Calculations on the AlCaInS4 (001) surface (#63) (outermost layer half a plane of Ca, subsurface S, from the bulk band edges) with r²SCAN yield an ionization potential of 4.91 eV. With HSE06, we obtain for the Ca3S2Se (10-11) surface (#164) (outermost layer half a plane of Ca, subsurface S, Ca and Se, from the bulk band edges) an ionization potential of 4.86 eV. Calculations on the Li2SeO4·H2O (10-1) surface (#4) (outermost layer H, subsurface H, half a plane of O and LiO, from the bulk band edges) with HSE06 yield an ionization potential of 8.04 eV. Calculations on the AgAuS4 (110) surface (#13) (outermost layer S, subsurface S, from the bulk band edges) with HSE06 yield an ionization potential of 5.89 eV. Calculations on the (100) surface of Ni(O2)2F2 (Pca21) (ending in O over O and O, from the bulk band edges) with r2SCAN+rVV10 yield an ionization potential of 6.53 eV. Calculations on the CaNiO8P2Sr (001) surface (#2) (outermost layer Ni, subsurface O, from the bulk band edges) with r2SCAN+U yield an ionization potential of 6.04 eV. Calculations on the (110) surface of Cd3BeSe4 (P-43m) (ending in CdBeSe2 over Se, from the bulk band edges) with HSE06 yield an ionization potential of 6.42 eV. Calculations on the Hg2P4SiSn (101) surface (#82) (outermost layer half a plane of P, subsurface Hg, from the bulk band edges) with r²SCAN yield an ionization potential of 5.64 eV. Calculations on the In2Se4Te (101) surface (#87) (outermost layer Se, subsurface In, from the bulk band edges) with HSE06 yield an ionization potential of 6.17 eV. Calculations on the Cu2O4W (01-1) surface (#2) (outermost layer half a plane of Cu, subsurface O, from the bulk band edges) with r²SCAN yield an ionization potential of 5.56 eV. With r²SCAN, we obtain for the GaLa2N3 (001) surface (#15) (outermost layer N, subsurface La, from the bulk band edges) an ionization potential of 4.19 eV. With HSE06, we obtain for the Bi12O20Ti (310) surface (#197) (outermost layer Bi (out of Bi2O3), subsurface half a plane of O, 3 O, half a plane of O, O, BiO3 (out of Bi2O3) and Bi2O, from the bulk band edges) an ionization potential of 5.75 eV. With HSE06, we obtain for the AgCoS2 (01-12) surface (#166) (outermost layer S, subsurface AgCo, from the bulk band edges) an ionization potential of 5.84 eV. Calculations on the A-lanthana (01-11) surface (outermost layer O, subsurface La, from the bulk band edges) with HSE06 yield an ionization potential of 5.91 eV. Calculations on the AsErTe (001) surface (#62) (outermost layer Er, subsurface Te, from the bulk band edges) with r²SCAN (remark: 4f levels left out) yield an ionization potential of 4.53 eV. Calculations on the (100) surface of CoAl4B2O10 (P21/c) (ending in half a plane of Co over O, from the bulk band edges) with r2SCAN+U yield an ionization potential of 5.53 eV. Calculations on the (0001) face of bismuth(III) sulfate (Bi2(SO4)3) (#148) (outermost layer Bi, subsurface 3 O, from the bulk band edges) with r²SCAN yield an ionization potential of 7.65 eV. With r2SCAN+rVV10, we obtain for the ordered Mg0.75Hg0.25Se (100) surface (#31) (outermost layer Mg2Se2, subsurface MgHgSe2, from the bulk band edges) an ionization potential of 6.22 eV. Calculations on the (100) surface of MgGa2V3O8 (C2/m) (ending in Ga over MgVO4, from the bulk band edges) with r²SCAN yield an ionization potential of 4.27 eV. Calculations on the (100) surface of Sr2MgBiSb (Cmc21) (ending in Sr2MgBiSb over Sr2MgBiSb, from the bulk band edges) with HSE06 yield an ionization potential of 4.05 eV. Calculations on the ordered Ga0.125Al0.875N (021) surface (#8) (outermost layer GaAl3N4, subsurface Al4N4, from the bulk band edges) with r²SCAN yield an ionization potential of 6.15 eV. With HSE06, we obtain for the CuLuO2 (11-20) surface (#194) (outermost layer CuLuO2, subsurface CuLuO2, from the bulk band edges) an ionization potential of 4.94 eV. With HSE06, we obtain for the CrF4Mn (001) surface (#14) (outermost layer F, subsurface F and MnCr, from the bulk band edges) an ionization potential of 5.83 eV. Calculations on the (100) surface of half-Heusler HfPdSn (F-43m) (ending in HfSn over Pd, from the bulk band edges) with HSE06 yield an ionization potential of 4.40 eV.